Simulation summary

Sn4S5 (I4/m), (001) surface, 5.5 Å film / LDA (remark: doubtful: it includes the strain energy of another functional's geometry) / specific surface energy: 0.28 J m⁻²
CoAl₆Ge₂(101̄0) surface (No. 189), 11.5-Å-thick slab / HISS (remark: doubtful: it includes the strain energy of another functional's geometry) / specific surface energy: 0.84 J m⁻²